| crystal | symmetry | case | functional | remark | result |
|---|---|---|---|---|---|
| clean Cu(111) | - | reaction [C6H5N]H* + Hf(NO3)4 → [C6H5N]Hf(NO3)3* + HNO3 at a full inhibitor layer of aniline (bound by aniline → C6H6N* + ½ H2; 5.4 per nm²), supercell area 1.48 nm², p_gas = 10 Pa | transition-state theory on optB88-vdW//r2SCAN+rVV10 | not checked against measurements; a lower path may exist; from a constrained structure, not a true saddle; with estimated vibrations | log10 of the rate constant of the reaction from the adsorbed state in s⁻¹ (250 °C) -65.2 |
| α-quartz SiO2 | P3221 | Ag on Si's site | r2SCAN | - | distance from the Ag atom to its nearest neighbour, O (charge -2) 2.01 Å; displacement of the Ag atom from the lattice site (charge -2) 0.73 Å; distance from the Ag atom to its nearest neighbour, O (charge -3) 2.09 Å; displacement of the Ag atom from the lattice site (charge -3) 0.89 Å |
| an O vacancy near the interface of amorphous HfO2 on amorphous Al2O3 | - | 0.5 Å into the amorphous HfO2 from interface 2, at a site bonded to 1 Al + 3 Hf | r2SCAN | one site in one model; not converged with the cell's size; the same calculation in HSE06 missed its lab check | transition level above valence band of amorphous HfO2 (0/-2) 3.53 eV |
| the gas-phase dissociative electron attachment e⁻ + AlMe3(OH2) → AlMe3⁻ + H2O | - | - | B2GP-PLYP-D3(BJ)//ωB97X-D3(BJ) | not checked against measurements | thermochemical threshold energy at 0 K 0.76 eV |
| amorphous Al2O3 with 7.2×10¹⁴ F atoms/cm² | - | reaction AlBr3* → Al vacancy + AlBr3(g) at a top Al atom (originally bonded to 2 O and 2 F), lateral cell area of 1.11 nm² | HSE06-D3(BJ)//r2SCAN+rVV10 | not checked against measurements; a state may be metastable; one patch of a glass that a learned potential made; the surface is metastable, as it has a lower form | desorption energy of the etch product 2.05 eV |
| InGaZnO4 (amorphous, quench rate = 3 K/ps) | - | Ga atom (bonded to 4 O; 3.54 Å from the defect) at an O vacancy (charge 0; the missing O was bonded to 3 In; nearest metals In at 1.7 Å, In at 2.1 Å, In at 2.4 Å, Ga at 2.9 Å and Ga at 3.5 Å) | HSE06 on r2SCAN geometries | such values missed their lab check; a learned potential made the glass; the sign means little, as η is near 1 | quadrupole coupling C_Q of ⁷¹Ga 23.1 MHz |
| the aqueous cleavage of the Si-O bond of Si(OH)F2-OSiH3 (a cluster model of SiO2) by F⁻ | - | 2 further explicit waters, etchant at 1 mol/L, associative path | DLPNO-CCSD(T)/CBS//B3LYP-D4 plus ωB97M-V/SMD solvation | this method missed its lab check; the change with temperature is unreliable | log10 of the Eyring rate per bond in s⁻¹ (80 °C, 1 mol/L of etchant) -0.3 |
| diamond (carbon) | - | F_C, charge state +1, free-carrier scattering neglected | PBEsol (partly with r2SCAN force constants) + T-matrix and Boltzmann transport | the same calculation in r2SCAN missed its lab check on dopants that give free carriers; from a small supercell, whose images affect the defect strongly | lattice thermal conductivity at 300 K (1e17 defects/cm³) 2300 W/(m K); lattice thermal conductivity at 300 K (1e18 defects/cm³) 2190 W/(m K); lattice thermal conductivity at 300 K (1e19 defects/cm³) 1640 W/(m K); lattice thermal conductivity at 300 K (1e20 defects/cm³) 676 W/(m K) |
| isolated slab with 6 metal-atom layers built from bulk ferroelectric Pca21 HfO2 in the (011) orientation | - | polar along c, added OH⁻/H⁺ ion pairs at 1 per 37 Å² cell, anion on the positive face and cation on the negative | HSE06 on r2SCAN+rVV10 geometries | not checked against measurements; sensitive to the arrangement of H | vacuum level at the polarization's positive face minus that at its negative face 1.33 eV; change in ionisation energy from the bare film (from the bulk band edge, mean of both faces) 0.22 eV |
| clean Mo(110) | - | ordered monolayer of the phosphonic acid C12H27O3P (R-PO(OH)2 → RPO3H* + ½ H2, R = dodecyl), packing density 4.77 molecules/nm², 1 per supercell | r2SCAN+rVV10 on rev-vdW-DF2 geometries | not checked against measurements | reaction energy per molecule (from the uncoated surface and the gas, negative if favourable) -4.05 eV; work function of the uncoated surface 4.76 eV |
| oxygen-deficient Sc-doped rutile TiO2 (2 Ti-site Sc and 1 O vacancy in 8 f.u.) | - | lowest-energy configuration found, (101) film coherently strained to SnO2, space group P1 | LDA | not checked against measurements | computed band gap 2.29 eV |
| copper dialuminide | I4/mcm | free-standing (100) slab, 1.1 nm thick,, 11-layer slab, Al-terminated on both sides, outermost Al–Al interlayer spacing 1.09 Å before relaxation, transport along [001] at 300 K | RPBE on rescaled r2SCAN geometries | not checked against measurements | ballistic conductance per width 14.5 G₀/nm; ballistic conductance per cross-sectional area 1.00 ×10¹⁵ S/m²; ratio to the bulk's ballistic conductance per area 0.886; ratio to the bulk's conductivity (at the same constant relaxation time) 0.764 |